First-principles data

With RPBE, we obtain for a Nb atom occupying an Al lattice site in Al₃Sc (Pm-3m) (remark: not checked against measurements) a ΔE_f relative to the most stable Nb site (Al-rich limit set by E_f = 0 for a native defect) of 2.41 eV, a ΔE_f relative to the most stable Nb site (Sc-rich limit set by E_f = 0 for a native defect) of 0.00 eV and a formation energy relative to the most stable Nb site, at the midpoint of the chemical potential range of 0.93 eV.